First-principles data

Si(100)-(2×1), with one H on each dimer atom, band of the scissor of CH2 bonded to C and N (mixed with the antisymmetric deformation of CH3 bonded to C; one mode per cell) at the reacting site after the step Si-H* + Hf(NEtMe)4 → Si-NEtMe* + HfH(NEtMe)3, 1.2 nm² cell by r2SCAN+rVV10 (remark: not checked against measurements; this method's intensities are noisy on Si and Ge, and weak ones by twofold or more; the product may have lower forms) -> IR intensity per cell with the field normal to the surface 0.3 km/mol
β-Si₃N₄(0001) surface terminated with 6.0 NH₂ and 6.0 NH per nm², band of the symmetric C-H stretch of CH3 bonded to Si (2 modes per cell) at the reacting site after the step N-H* + SiMe3(NMe2) → N-SiMe2(NMe2)* + CH4, 1.5 nm² cell by rev-vdW-DF2 (remark: not checked against measurements; the product may have lower forms) -> IR intensity per cell with the field normal to the surface 5.1 km/mol
a-SiO₂ (4.1 OH/nm²), band of the torsion of OH bonded to Si (one mode per cell) at the reacting site before the step O-H* + O-SiMe2(NMe2)* → (O)2SiMe2* + HNMe2 (earlier: SiMe2(NMe2)2 binds at O-H and loses NMe2 as HNMe2), 1.5 nm² cell by GGA-PBEsol (remark: not checked against measurements; one small patch, and a learned potential made the glass; rough, from few k-points) -> IR intensity per cell summed over both in-plane directions 43 km/mol
hydroxyl-terminated α-Al₂O₃(0001) (15.3 μ-OH/nm²), band of the O-H stretch of hydrogen-bonded OH bonded to two Al and Mo (the lower in wavenumber of 2 such; one mode per cell) at the reacting site after the step O-H* + MoOCl4 → O-MoOCl3* + HCl, 1.4 nm² cell by rev-vdW-DF2 (remark: not checked against measurements; the product may have lower forms) -> IR intensity per cell with the field normal to the surface 3.5 km/mol
Ge(100)-2×1 saturated with one OH and one H per dimer (OH groups aligned on one side of the row), band of the bend of OH bonded to Ge (the higher in wavenumber of 2 such; 2 modes per cell) at the reacting site after the step O-H* + SiMe3(NMe2) → O-SiMe3* + HNMe2, 1.3 nm² cell by rev-vdW-DF2 (remark: not checked against measurements; the product may have lower forms) -> IR intensity per cell with the field normal to the surface 59 km/mol
fluorinated monoclinic HfO2(-111), with 18.3 F per nm², band of the Hf-F stretch of F bonded to three Hf (mixed with the skeletal bend at Hf bonded to five F and four O; skeletal bend at Hf bonded to four F and three O; 5 modes per cell), 1.3 nm² cell by r2SCAN+rVV10 (remark: not checked against measurements; less sure, as it couples to atoms that were held) -> IR intensity per cell with the field normal to the surface 9.3 km/mol